First-principles data

V_O near the SiO$_2$/Si(001) interface, model 2, 1.4 Å into the Si from interface 1, total charge 0, reaction: Si-Si + NH3 → Si-NH2 + H-Si
functional: HISS + transition-state theory with a kT/h prefactor
remark: one path at one site in one model; the bonds that change differ from those named; may include a change elsewhere in the stack; not checked against measurements
log10 of the zero-point-energy-corrected forward reaction frequency in Hz (s⁻¹) at 125 °C: -2.2
log10 of the zero-point-energy-corrected forward reaction frequency in Hz (s⁻¹) at 400 °C: 4.2
base-10 logarithm of the reverse rate constant (s⁻¹) including zero-point energy at 125 °C: 1.6
base-10 logarithm of the reverse rate constant (s⁻¹) including zero-point energy at 400 °C: 6.4

O vacancy in the vicinity of the a-InGaZnO$_4$/a-SiO$_2$ interface (model no. 2), 1.8 Å into the amorphous SiO2 from interface 2, total charge 0, reaction: the O vacancy + H2 → 2 H on its cations
functional: HISS + transition-state theory with a kT/h prefactor
remark: one path at one site in one model; may include a change elsewhere in the stack; not checked against measurements
log10 of the zero-point-energy-corrected forward reaction frequency in Hz (s⁻¹) at 125 °C: -10.6
log10 of the zero-point-energy-corrected forward reaction frequency in Hz (s⁻¹) at 400 °C: -0.7
base-10 logarithm of the reverse rate constant (s⁻¹) including zero-point energy at 125 °C: -14.8
base-10 logarithm of the reverse rate constant (s⁻¹) including zero-point energy at 400 °C: -3.3

a Ge dangling bond (backed by two Si and one Ge) near the interface of SiO2 on relaxed Si0.75Ge0.25(001), 0.9 Å into the Si0.75Ge0.25 from interface 1, total charge 0, reaction: Ge• + H2 → Ge-H + H
functional: HSE06 + transition-state theory with a kT/h prefactor
remark: one path at one site in one model; the released atom ends up bonded, not free; an end point may not be fully relaxed; this method missed its lab check
log10 of the zero-point-energy-corrected forward reaction frequency in Hz (s⁻¹) at 125 °C: -1.6
log10 of the zero-point-energy-corrected forward reaction frequency in Hz (s⁻¹) at 400 °C: 4.6
base-10 logarithm of the reverse rate constant (s⁻¹) including zero-point energy at 125 °C: 8.2
base-10 logarithm of the reverse rate constant (s⁻¹) including zero-point energy at 400 °C: 10.4

near-interface C dangling bond with three Si neighbours in SiO$_2$ on the polar 4H-SiC surfaces, 0.8 Å into the 4H-SiC from interface 2, the C face, (000-1), of 4H-SiC against SiO2, total charge 0, reaction: C-H → bare C + H on a nearby anion
functional: RPBE + transition-state theory with a kT/h prefactor
remark: one path at one site in one model; the same calculation in HSE06 missed its lab check
log10 of the zero-point-energy-corrected forward reaction frequency in Hz (s⁻¹) at 125 °C: -17.7
log10 of the zero-point-energy-corrected forward reaction frequency in Hz (s⁻¹) at 400 °C: -5.0

normal Zn-O bond near the interface of a-HfO$_2$ on a-InGaZnO$_4$, 0.4 Å into the amorphous HfO2 from interface 1, total charge 0, reaction: among the atoms of Zn-O + HF, a step that breaks Ga-O, Ga-O, Zn-O, Zn-O, O-H, Hf-O and Hf-O and forms Zn-O, O-H and Hf-O
functional: r²SCAN + transition-state theory with a kT/h prefactor
remark: one path at one site in one model; a more direct path may be much lower; more than one step, with one saddle converged; not checked against measurements
log10 of the zero-point-energy-corrected forward reaction frequency in Hz (s⁻¹) at 125 °C: -10.2
log10 of the zero-point-energy-corrected forward reaction frequency in Hz (s⁻¹) at 400 °C: -0.5
base-10 logarithm of the reverse rate constant (s⁻¹) including zero-point energy at 125 °C: -12.2
base-10 logarithm of the reverse rate constant (s⁻¹) including zero-point energy at 400 °C: -1.7

oxygen vacancy (V_O) close to the interface between amorphous HfO$_2$ and amorphous InGa$_3$Zn$_2$O$_8$, 6.3 Å into the amorphous InGa3Zn2O8 from interface 1, total charge +2, reaction: H in the O vacancy + H on a nearby anion → the vacancy + H2
functional: HSE06 + transition-state theory with a kT/h prefactor
remark: one path at one site in one model; the H2 is bound to the site; a doubtful saddle; an unconfirmed saddle; not checked against measurements
log10 of the zero-point-energy-corrected forward reaction frequency in Hz (s⁻¹) at 125 °C: -1.3
log10 of the zero-point-energy-corrected forward reaction frequency in Hz (s⁻¹) at 400 °C: 4.7

N dangling bond bonded to two Si, close to the interface of Si$_3$N$_4$ on polar GaN faces, 2.4 Å into the amorphous Si3N4 from interface 2, the N face, (000-1), of GaN against Si3N4, total charge 0, reaction: N• + H2 → N-H + H
functional: r²SCAN+rVV10 + transition-state theory with a kT/h prefactor
remark: one path at one site in one model; the released atom ends up bonded, not free; not checked against measurements
log10 of the zero-point-energy-corrected forward reaction frequency in Hz (s⁻¹) at 125 °C: 3.3
log10 of the zero-point-energy-corrected forward reaction frequency in Hz (s⁻¹) at 400 °C: 7.5

Si dangling bond back-bonded to three Si atoms near the HfSiO$_4$/Si(001) interface, 0.5 Å into the Si from interface 2, the lower (001) face of Si against HfSiO4, total charge 0, reaction: Si• + H2 → Si-H + H
functional: r²SCAN+rVV10 + transition-state theory with a kT/h prefactor
remark: one path at one site in one model; the released atom ends up bonded, not free; an end point may not be fully relaxed; more than one step, with one saddle converged; the same calculation in HSE06 missed its lab check
log10 of the zero-point-energy-corrected forward reaction frequency in Hz (s⁻¹) at 125 °C: 1.8
log10 of the zero-point-energy-corrected forward reaction frequency in Hz (s⁻¹) at 400 °C: 6.6

regular Hf-O bond near the interface of monoclinic HfO2(001) on amorphous SiO2, 0.3 Å into the monoclinic HfO2 from interface 1, total charge 0, reaction: Hf-O + H2O → Hf-OH + H-O
functional: r²SCAN + transition-state theory with a kT/h prefactor
remark: one path at one site in one model; not checked against measurements
log10 of the zero-point-energy-corrected forward reaction frequency in Hz (s⁻¹) at 125 °C: -3.8
log10 of the zero-point-energy-corrected forward reaction frequency in Hz (s⁻¹) at 400 °C: 3.2
base-10 logarithm of the reverse rate constant (s⁻¹) including zero-point energy at 125 °C: 3.5
base-10 logarithm of the reverse rate constant (s⁻¹) including zero-point energy at 400 °C: 7.6

threefold-coordinated Si atom bonded to two Ge and one O close to the interface between a HfO$_2$/SiO$_2$ bilayer and Si$_{0.75}$Ge$_{0.25}$(001) epitaxially strained to Si, 0.4 Å into the Si0.75Ge0.25 from interface 4, the lower (001) face of Si0.75Ge0.25 against SiO2, total charge +1, reaction: Si-H + H in a bond of the channel → bare Si + H2
functional: HISS + transition-state theory with a kT/h prefactor
remark: one path at one site in one model; the same calculation in HSE06 missed its lab check
log10 of the zero-point-energy-corrected forward reaction frequency in Hz (s⁻¹) at 125 °C: -3.8
log10 of the zero-point-energy-corrected forward reaction frequency in Hz (s⁻¹) at 400 °C: 3.3
base-10 logarithm of the reverse rate constant (s⁻¹) including zero-point energy at 125 °C: 2.0
base-10 logarithm of the reverse rate constant (s⁻¹) including zero-point energy at 400 °C: 6.7

regular Ga-O bond near the interface of Al2O3 on GaN(0001), 0.1 Å into the amorphous Al2O3 from interface 1, the Ga face, (0001), of GaN against Al2O3, total charge 0, reaction: Ga-O + H2 → Ga-H + H-O
functional: RPBE + transition-state theory with a kT/h prefactor
remark: one path at one site in one model; not checked against measurements
log10 of the zero-point-energy-corrected forward reaction frequency in Hz (s⁻¹) at 125 °C: 2.0
log10 of the zero-point-energy-corrected forward reaction frequency in Hz (s⁻¹) at 400 °C: 6.7

N vacancy close to the Si$_3$N$_4$/Al$_{0.25}$Ga$_{0.75}$N interface for the two polar orientations of Al$_{0.25}$Ga$_{0.75}$N, 5.9 Å into the Al0.25Ga0.75N from interface 2, the N face, (000-1), of Al0.25Ga0.75N against Si3N4, total charge +2, reaction: H in the N vacancy → the vacancy + H on a nearby anion
functional: r²SCAN + transition-state theory with a kT/h prefactor
remark: one path at one site in one model; not checked against measurements
log10 of the zero-point-energy-corrected forward reaction frequency in Hz (s⁻¹) at 125 °C: -15.4
log10 of the zero-point-energy-corrected forward reaction frequency in Hz (s⁻¹) at 400 °C: -3.6
base-10 logarithm of the reverse rate constant (s⁻¹) including zero-point energy at 125 °C: -7.7
base-10 logarithm of the reverse rate constant (s⁻¹) including zero-point energy at 400 °C: 0.9

Ga DB backed by three N atoms near the interface of SiO$_2$ with the polar faces of GaN, 0.7 Å into the GaN from interface 1, the Ga face, (0001), of GaN against SiO2, total charge 0, reaction: Ga• + NH3 → Ga-NH2 + H
functional: r²SCAN + transition-state theory with a kT/h prefactor
remark: one path at one site in one model; the released atom ends up bonded, not free; not checked against measurements
log10 of the zero-point-energy-corrected forward reaction frequency in Hz (s⁻¹) at 125 °C: -1.1
log10 of the zero-point-energy-corrected forward reaction frequency in Hz (s⁻¹) at 400 °C: 4.9

Ge dangling bond back-bonded to three Ge atoms near the GeO$_2$/Ge(001) interface, 1.5 Å into the Ge from interface 2, total charge 0, reaction: Ge• + HF → Ge-F + H
functional: r²SCAN+rVV10 + transition-state theory with a kT/h prefactor
remark: one path at one site in one model; the released atom ends up bonded, not free; more than one step, with one saddle converged; the reactants have a lower arrangement; not checked against measurements
log10 of the zero-point-energy-corrected forward reaction frequency in Hz (s⁻¹) at 125 °C: -0.4
log10 of the zero-point-energy-corrected forward reaction frequency in Hz (s⁻¹) at 400 °C: 5.3

an As dangling bond (backed by one As, one Ga and one In) near the interface of Al2O3 on As-terminated In0.5Ga0.5As(001), 1.3 Å into the In0.5Ga0.5As from interface 1, the upper As-terminated (001) face of In0.5Ga0.5As against Al2O3, total charge 0, reaction: As-H + H2O → As-OH + H2
functional: HSE06 + transition-state theory with a kT/h prefactor
remark: one path at one site in one model; an end point may not be fully relaxed; more than one step, with one saddle converged; not checked against measurements
log10 of the zero-point-energy-corrected forward reaction frequency in Hz (s⁻¹) at 125 °C: -6.9
log10 of the zero-point-energy-corrected forward reaction frequency in Hz (s⁻¹) at 400 °C: 1.4
base-10 logarithm of the reverse rate constant (s⁻¹) including zero-point energy at 125 °C: -1.7
base-10 logarithm of the reverse rate constant (s⁻¹) including zero-point energy at 400 °C: 4.5

oxygen vacancy (V_O) close to the interface between amorphous Al$_2$O$_3$ and amorphous In$_3$GaZn$_2$O$_8$, 1.7 Å into the amorphous In3GaZn2O8 from interface 2, total charge +1, reaction: H in the O vacancy → the vacancy + H on a nearby anion
functional: HISS + transition-state theory with a kT/h prefactor
remark: one path at one site in one model; not checked against measurements
log10 of the zero-point-energy-corrected forward reaction frequency in Hz (s⁻¹) at 125 °C: -10.9
log10 of the zero-point-energy-corrected forward reaction frequency in Hz (s⁻¹) at 400 °C: -0.9
base-10 logarithm of the reverse rate constant (s⁻¹) including zero-point energy at 125 °C: -9.1
base-10 logarithm of the reverse rate constant (s⁻¹) including zero-point energy at 400 °C: 0.1